- rupture of the Si–O linkage of Si(OH)F2-OH by H3PO4 acting together with H3O⁺ in water, 3 additional explicit water molecules, 1 M preassociated etchant, associative pathway: LC-ωPBE-D3(BJ)/SMD//B3LYP-D4 (remark: this method missed its lab check) ΔG‡(25 °C, largest rise from reactants or any earlier minimum) 47.4 kJ/mol, common logarithm of the transition-state theory (TST) rate per bond per second with 1 molar pre-associated etchant at 25 °C 4.5
- aqueous Ge-O scission with H3PO4 as the etching species (Ge(OH)3-OSiH3 cluster for SiGe oxide), 6 additional explicit H₂O, etchant at 1 mol L⁻¹, associative reaction path: PBE0-D3(BJ)/SMD//B3LYP-D4 (remark: this method missed its lab check) ΔG‡(25 °C, largest rise from reactants or any earlier minimum) 50.1 kJ/mol, log10 of the pseudo-first-order Eyring rate constant per bond in s⁻¹ at 25 °C and 1 mol/L etchant 4.0